triclinic Hg₅Cd₃O₈ (P1), under an applied pressure of 6 GPa
functional: r2SCAN+D3(BJ)
remark: doubtful
harmonic mean of the directional hole effective masses: 1.204 m0

ZnO (P3m1), +2.4% uniaxial strain along [11-20]
functional: r2SCAN meta-GGA
harmonic mean of the directional hole effective masses: 0.559 m0
50th-percentile optical transition energy: 7.897 eV
energy relative to the unstrained structure: 2.326 meV atom⁻¹
uniaxial stress (+ tensile, − compressive): 2.683 GPa
expt.: unstrained ZnO (wurtzite, P63mc): hole mass 0.6 m_e (298 K)